Crystal & Space group & Case & Theory & Remark & Result \\
\hline
loss of Br⁻ from RhClBr on gas-phase electron attachment to leave neutral RhCl & - & - & B2GP-PLYP-D3(BJ)//ωB97X-D3(BJ) & not checked against measurements & thermodynamic energy threshold E_thr at 0 K -0.74 eV \\
clean NiSi(010) (Pnma setting, b the shortest axis) & - & surface Ni atom (bonded to 4 Si, and to Cl and W of the adsorbate; 0.3 Å above the adsorbate-free surface's top heavy atom) beside intact adsorbed WOCl4, coverage 0.89 per nm² & RPBE ΔSCF on r2SCAN+rVV10 geometries & its lab check passed, but had no case like this; the thin slab distorts; the surface is metastable, as it has a lower form; its calibration, in a metal, may not carry over; at best metastable, as a reacted form is lower & Ni 2p3/2 core-level binding energy (CLBE, Fermi-level reference, aligned to one measured peak) 852.97 eV \\
In-Ga-Zn oxide (amorphous, 1:1:4 metal atomic ratio) & - & O atom (bonded to 4 Zn; to 3 Zn without the defect; 3.12 Å from the defect) at an O vacancy holding two H (charge +2; as one H on metal and a hydroxyl; the missing O was bonded to 4 Zn; nearest metals Zn at 2.0 Å, Zn at 2.3 Å, Zn at 2.3 Å, Zn at 2.3 Å and Zn at 3.5 Å) & r²SCAN & not checked against measurements; a learned potential made the glass; without the cell's charged background, about 0.2 eV higher per unit of positive charge; with the core hole its sign may differ & initial-state ΔBE(O 1s) vs. the O mean in the defect-free film 0.04 eV; change in the atom's initial-state O 1s binding energy on introducing the defect 0.33 eV \\
MoP & P-6m2 & freestanding 1.13-nm-thick (11-20)-oriented thin film, 7 atomic layers, 300 K, current along [0001] & RPBE on rescaled r2SCAN geometries & not checked against measurements; functionals differ widely on its moments; very sensitive to the Fermi level & ballistic conductance normalised to width 5.99 G₀/nm; Sharvin conductance per unit area 0.407 ×10¹⁵ S/m²; ballistic conductance per unit area relative to bulk 0.553; σ/σ_bulk (same constant τ) 0.247 \\
Zr + Ta system (two neutral atoms in free space) & - & lowest electronic state found, relative to the separate atoms & scalar-relativistic MP2 & not checked against measurements; lacks spin-orbit coupling, which matters here; far from CCSD(T), as second order isn't enough & interaction potential at an internuclear distance of 1.4 Å 26.80 eV; interaction potential at an internuclear distance of 1.5 Å 13.72 eV; interaction potential at an internuclear distance of 1.6 Å 5.551 eV; interaction potential at an internuclear distance of 1.8 Å -2.090 eV \\
gas-phase reaction GaHMe2 → GaMe2 + H & - & - & ωB97M-V//PBE0-D3(BJ) & not checked against measurements & ΔH_diss(298 K) of the bond 337.3 kJ mol⁻¹; Gibbs free energy of reaction at 298 K and 1 bar 303 kJ mol⁻¹; Gibbs free energy of reaction at 500 K and 1 bar 279 kJ mol⁻¹; Gibbs free energy of reaction at 700 K and 1 bar 254 kJ mol⁻¹ \\
one Ne atom on free-standing monolayer h-BN with a triangular nine-atom hole (six B and three N) whose 9 rim atoms each carry one H & - & at the transition state for passing through & HSE06-D3(BJ) on r2SCAN+rVV10 geometries & - & calculated Eg at Γ (96-atom periodic sheet) 5.36 eV \\
In-Ga-Zn oxide (amorphous, 2:1:1 metal atomic ratio) & - & O atom (bonded to 2 In, 1 Ga and 1 Zn; 3.68 Å from the defect) at an O vacancy holding one H (charge +1; as H on metal; the missing O was bonded to 1 In, 1 Ga and 2 Zn; nearest metals In at 1.9 Å, Zn at 2.0 Å, Zn at 2.1 Å, Ga at 2.2 Å and Ga at 3.6 Å) & r²SCAN & such values missed their lab check; a learned potential made the glass & ¹⁷O quadrupolar coupling constant C_Q -0.59 MHz; electric field gradient asymmetry parameter 0.67 \\
transition-state structure for N diffusing into the Rh(111) slab & - & 1.8 N atoms/nm², between its most stable site on the surface and that up to 2.15 Å deep & rev-vdW-DF2 & - & greatest distance moved by a host atom 0.32 Å; host deformation energy 1.22 eV \\
ALD surface step Al(CH3CH(CH2)CH3)Br2* → AlBr2* + CH3CH(CH2)CH3* on the Al/Sc-terminated Al3Sc(111) slab & - & - & r2SCAN+rVV10//rev-vdW-DF2 & the same calculation in rev-vdW-DF2 missed its lab check & activation barrier relative to the adsorbed reactant 1.06 eV; ETS − E(gas-phase reactant) -1.09 eV \\
amorphous Ga-Zn oxide (Ga:Zn = 1:1) & - & Ga atom (with a share of the trapped electrons; neighbours O at 1.82, 1.90 and 1.90 Å; nearest metal Ga at 2.36 Å; 1.72 Å from the defect) at an O vacancy (charge 0; the missing O was bonded to 3 Ga; nearest metals Ga at 1.5 Å, Ga at 1.7 Å, Ga at 2.7 Å, Zn at 3.1 Å and Zn at 3.2 Å) & HSE06 on r2SCAN geometries & such values missed their lab check; a learned potential made the glass & ⁷¹Ga quadrupolar coupling constant C_Q -19.2 MHz; electric field gradient asymmetry parameter 0.03 \\
surface reaction Co(TMEDA)Cl2(ads) + AlCl2(ads) → Co(TMEDA)Cl(ads) + AlCl3(ads) on CoAl(110) with Al/Co termination & - & tmeda: tetramethylethylenediamine & rev-vdW-DF2 & this method puts whole depositions too far uphill & ΔrE for separately adsorbed species -0.57 eV \\
diamond cubic Si & Fd-3m & Ge on Si's site next to N on Si's site, charge 0, spin 1/2, about C3v symmetry, nucleus: Si with 4 Si at 2.35 to 2.36 Å, 7.8 Å from the atom with the most spin, mean of 3 alike & r2SCAN on HSE06 geometries & sensitive to the k-mesh & spin-up minus spin-down electron count in the atom's Voronoi cell 0.004 electrons \\
ZrO2:Be (Pca2₁, 6.25% cation-site substitution, 3.12% of O sites vacant for charge balance) & - & stress-free, one quasi-random Zr30Be2O62 cell, uniform polarization reversal with oxygen crossing the cation planes, through Pbcm & HSE06 on r2SCAN+rVV10 geometries & - & calculated E_gap (at the transition state) 4.9 eV \\
polar orthorhombic (Pca21) Hf0.5Zr0.5O2 with Fe on 12.5% of the cation sites and compensating vacancies on 3.12% of the O sites & - & stress-free, one quasi-random Hf14Zr14Fe4O62 cell, uniform polarization reversal with the polar and spacer layers swapping roles & HSE06 on r2SCAN+rVV10 geometries & not checked against measurements; an electronic state is unsure & polarisation switching barrier 72.1 meV per formula unit \\
a free-standing (011) film of 7 cation layers cut from polar orthorhombic (Pca21) ZrO2 & - & polar axis c, bare & HSE06 on r2SCAN+rVV10 geometries & not checked against measurements; it may have no barrier to the lower form; only metastable; the k-mesh can miss a band edge & EA (bulk band edge, positive polar face) 0.55 eV; electron affinity (EA) based on the bulk conduction band edge, on the face with negative polarisation charge 2.32 eV \\
HF on the α-Al2O3(0001) facet, hydroxylated with 5.1 terminal and 5.1 bridging OH per nm² & - & coverage 0.73 per nm², intact & ωB97M-V//r2SCAN+rVV10 & not checked against measurements; at best metastable, as a reacted form is lower in r2SCAN+rVV10 & Ead (negative values indicate attraction to the surface) -0.80 eV \\
ZrRuSi & P-62m & r2SCAN structure & HSE06 + Boltzmann transport with a constant mean free path & the same calculation in r2SCAN missed its lab check; so anisotropic that a polycrystal's value can lie far from the mean & ordinary RH at 295 K (H ∥ a, low-field limit, negative if electron-like) -4.16 ×10⁻¹⁰ m³/C; initial slope dρ_H/dB of the ordinary Hall resistivity at 295 K for B ∥ c (negative if electron-like) -3.63 ×10⁻¹⁰ m³/C; direction-averaged ordinary low-field Hall coefficient RH at 295 K (negative for electrons) -3.98 ×10⁻¹⁰ m³/C \\
ZnInGaO4 & R3m & B at the Ga position (BGa), ordered model, charge +2, B relaxed off the site, no free-carrier scattering, averaged over directions & PBEsol (partly with r2SCAN force constants) + T-matrix and Boltzmann transport & the same calculation in r2SCAN missed its lab check on dopants that give free carriers; the defect's scattering is probably a little low; the real, disordered material conducts heat much less well & lattice contribution to the thermal conductivity at 300 K with 1 × 10¹⁷ defects per cm³ 23.2 W/m-K; lattice thermal conductivity at 300 K for a defect concentration of 1 × 10¹⁸ cm⁻³ 23.1 W/m-K; lattice thermal conductivity κl (300 K, 1e19 defects/cm³) 21.7 W/m-K; kph (300 K, defect conc. 1e20 cm⁻³) 15.7 W/m-K; phonon thermal conductivity at 300 K and a defect density of 1 × 10²¹ cm⁻³ 7.33 W/m-K \\
bare Mo(110) & - & inhibitor layer of butyltrihydroxysilane (bound by Si(nBu)(OH)3 → SiC4H11O3* + ½ H2), 1.54 nm² cell & RPBE//r2SCAN+rVV10 & r2SCAN+rVV10 missed its lab check on layers' densities and losses; its electronic state is in doubt & stepwise reaction energy per added molecule for a coverage increase from 4.6 to 5.2 molecules/nm² 2.19 eV; stepwise reaction energy per added molecule for a coverage increase from 5.2 to 5.9 molecules/nm² 3.43 eV \\
amorphous Nb2O5 & - & one He atom, at one cell's bottleneck, in a ring of 7 Nb and 7 O atoms, centred 1.98 Å from the nearest atom of the undisturbed glass, closest contact He to O 2.12 Å & PBE0-D3(BJ) on r2SCAN+rVV10 geometries & not checked against measurements; a learned potential made the glass & gas permeation barrier, taken as the maximum insertion energy along the easiest path through the glass with respect to the free gas 0.66 eV; Ea for diffusion (highest transition state on the easiest route through the glass vs. the most stable site) 0.70 eV \\
Si at the coincidence interface of Ru(0001) with O-terminated α-quartz SiO2(0001) & - & substituting for Ru 0.4 Å from the interface plane, towards the SiO2, one solute atom per 0.82 nm², matched at 13:4 surface cells, rotated by 13.9°, SiO2 strained by -0.9% and -0.9% & r²SCAN & not checked against measurements; an idealized interface, with no sites tried inside the SiO2; a lower, rearranged form isn't counted; the solute relaxes over 1 Å off that site & segregation energy relative to a substitutional site in bulk Ru (negative = favorable segregation) -0.94 eV \\
vacuum-separated HfO2 (100) slab containing 6 cation layers and constructed from the monoclinic structure (space group P21/c) & - & with 1 × (O replaced by NH) on each face per 27 Å² cell & PBEsol on r2SCAN+rVV10 geometries & not checked against measurements; sensitive to the arrangement of H & absolute vacuum-level difference between the two surfaces 0.00 eV \\
W(110)/a-HfO2/W(110) & - & model's 5 W atoms bonded to ten W and one Hf in the electrode in a stack & PBEsol on r2SCAN geometries & atoms' shifts narrowly missed their lab check; one small model of the interface; the stack has a lower, rebuilt form & mean W 4f binding energy minus its electrode-interior mean in the initial-state picture -0.30 eV; lowest W 4f binding energy shift in the initial-state approximation, relative to the average binding energy in the electrode interior -0.48 eV; maximum W 4f initial-state CLS with respect to the average line position in the electrode interior 0.00 eV \\
NiAl deposition by thermal ALD with successive Ni(C5H7O2)2, Al(CH3)2Cl and H2 exposures on NiAl(110) (mixed Al/Ni termination) & - & doses: 10 Pa for 2 s then 100 Pa for 10 s then 100 Pa for 10 s, with 5 s purges, acac: acetylacetonate & a mean-field microkinetic model on RPBE//rev-vdW-DF2 (worse than guessing on published processes) & this model missed its lab check; the model has no sink for the precursor's carbon, so any that stays limits growth; saturation is unsure, as dense layers rebuild the surface; no growth of NiAl, with solid C favoured; that may be false, as this functional puts deposition too far uphill; not yet steady & net growth per cycle (GPC) of Al at 200 °C 0.0064 atoms/nm²; net growth per cycle (GPC) of Ni at 200 °C 0.00 atoms/nm² \\
reaction Ru(tmm)(CO)3* + O* → Ru(CH2C(CH)CH2)(CO)3* + OH* on Ru(0001) & - & tmm: trimethylenemethane & RPBE//rev-vdW-DF2 & - & barrier height from the separately adsorbed reactants 1.65 eV \\
BuNH2 adsorbed on bare RuO2(110) & - & coverage 0.85 per nm², intact & rev-vdW-DF2 & - & d_min(N_ads-Ru_surf) 2.16 Å \\
the coincidence interface of NiAl(110) with Si-terminated 3C-SiC(111) & - & matched at 10:14 surface cells, rotated by 10.9°, SiC strained by 1.4% and -0.6% & r²SCAN & not checked against measurements; an idealized interface & work of separation for cohesive failure in the NiAl, leaving its interfacial layer bonded to the other side 3.46 J/m^2 \\
oxygen vacancy near the a-La2O3/a-SiO2 interface & - & 1.8 Å into the amorphous La2O3 from interface 1, total charge 0, reaction: the O vacancy + H2 → 2 H on its cations & HISS + transition-state theory with a kT/h prefactor & one path at one site in one model; the products have a lower arrangement; a lower spin state wasn't relaxed; not checked against measurements & decadic logarithm of the ZPVE-corrected rate constant of the reverse reaction in s⁻¹ at 125 °C -23.8; decadic logarithm of the ZPVE-corrected rate constant of the reverse reaction in s⁻¹ at 400 °C -8.5 \\
He + Be system (two neutral atoms in free space) & - & lowest electronic state found, relative to the separate atoms & scalar-relativistic CCSD(T) & not checked against measurements & interaction potential at an internuclear distance of 1.2 Å 2.565 eV; interaction potential at an internuclear distance of 1.3 Å 2.092 eV; interaction potential at an internuclear distance of 1.4 Å 1.743 eV; interaction potential at an internuclear distance of 1.5 Å 1.462 eV; interaction potential at an internuclear distance of 1.6 Å 1.223 eV; interaction potential at an internuclear distance of 1.8 Å 0.833 eV \\
hydroxylated wurtzite ZnO(0001), with 5.6 bridging OH per nm² & - & F atom (in F5W; bonded to W; one of 4 alike) of the adsorbed product of the step O-H* + WF6 → O-WF5* + HF, coverage 0.92 per nm² & HSE06 ΔSCF on r2SCAN+rVV10 geometries & its lab check passed, but had no case like this; the slab has an unscreened polarization field; the slab's own field lowers the top's lines by roughly 0.2 eV against the substrate's; the product may have lower forms; less sure, as electrons probably drifted into a level that the hole pulls down & F 1s core-level binding energy (CLBE, from the surface's pre-adsorption vacuum level, aligned to one measured peak) 687.32 eV \\
a-Ta2O5 slab with 4.7 surface OH per nm² & - & reaction O-H* + MoOF4 → O-MoOF3* + HF, 1.27 nm² cell & r2SCAN+rVV10 & this method missed its lab check on barriers; a lower path may exist; a proton moves first, over the path's highest saddle; one patch of a glass that a learned potential made; the slab has a lower form & transition-state energy (relative to the separated reactants, after a proton's move) -1.36 eV; transition-state energy of a proton's move on adsorption (relative to the separated reactants) -1.26 eV \\